Calculated properties

Q: What does MS2 give for hexagonal Ag2ScNaAs2 (P-62m, no. 189)?
A: The theoretical E_gap (HOMO-LUMO) is 0.000 eV.

Task: estimate the mBJ result for a nitrogen substitutional on oxygen (N_O) (site 3 of 4) in monoclinic ScLaSi2O7 (C2, no. 5) (7.14% N).
Answer: theoretical E_gap (HOMO-LUMO) 3.725 eV

Q: What does HSE give for a bismuth substitutional on sulfur (Bi_S) (site 2 of 5) in trigonal Sn3S5Se (P3m1, no. 156) (1 in 20) (remark: doubtful: the step to a band edge, which was taken from another method's bands, may not hold here)?
A: The theoretical E_gap (HOMO-LUMO) is 0.000 eV.

Task: estimate the r2SCAN+rVV10 result for TaNb5As3P3 (C2).
Answer: theoretical E_gap (HOMO-LUMO) 0.029 eV

Q: What does GGA-PBEsol give for monoclinic ordered Si0.5Ge0.5 (Cm, no. 8) (under -2% of biaxial strain in the (11-20) plane ({110} on the underlying cubic axes))?
A: The theoretical E_gap (HOMO-LUMO) is 0.000 eV.

Task: estimate the WC result for a phosphorus substitutional on sulfur (P_S) (next to 1 Zn) in cubic ZnMgY4S8 (F-43m, no. 216) (6.25% P).
Answer: theoretical E_gap (HOMO-LUMO) 0.000 eV

Task: estimate the HSE result for a neutral oxygen vacancy defect (v_O) (site 4 of 5) in triclinic NbLi4KO5 (P-1, no. 2) (44-atom cell).
Answer: theoretical E_gap (HOMO-LUMO) 2.740 eV

Task: estimate the r²SCAN result for a silicon substitutional (Si_Ge) in lonsdaleite germanium (1 in 36).
Answer: theoretical E_gap (HOMO-LUMO) 0.110 eV

Task: estimate the HSE result for a vanadium substitutional on chromium in a sheet of GeCrTe3 (16.7% V).
Answer: theoretical E_gap (HOMO-LUMO) 1.070 eV, total magnetization of the cell 17 μB and maximum spin magnetic moment on a single atom 3.430 μB

Task: estimate the SCAN result for a neutral tellurium vacancy defect (v_Te) (6-fold site) in a sheet of SnSb2Te4 (28-atom cell).
Answer: theoretical E_gap (HOMO-LUMO) 0.136 eV

Q: What does GFN1-xTB (tight binding) give for an antimony substitutional on germanium (Sb_Ge) (site 3 of 6) in monoclinic Ge6Si (C2/m, no. 12) (1 in 36)?
A: The theoretical E_gap (HOMO-LUMO) is 0.000 eV.

Q: What does WC give for monoclinic Sc3LiNa2S6 (P2/m, no. 10)?
A: The theoretical E_gap (HOMO-LUMO) is 0.020 eV.

Task: estimate the r2SCAN+D3(BJ) result for Bi substituting for Te in MoSeTe (P-6m2) (1 in 8) (remark: doubtful: the moment doesn't fit the electron count, so bands are partly filled on this k-mesh).
Answer: theoretical E_gap (HOMO-LUMO) 0.000 eV

Task: estimate the LDA result for a selenium substitutional on sulfur (Se_S) (site 3 of 4) in trigonal Mo3WS4Te4 (P3m1, no. 156) (1 in 16).
Answer: theoretical E_gap (HOMO-LUMO) 0.000 eV

Task: estimate the HSE06+D4 result for rhombohedral GaAlNP (R3m, no. 160).
Answer: theoretical E_gap (HOMO-LUMO) 0.000 eV

Task: estimate the PBE+D3 result for monoclinic ordered Sb2Te2.5Se0.5 (Pm, no. 6).
Answer: theoretical E_gap (HOMO-LUMO) 0.146 eV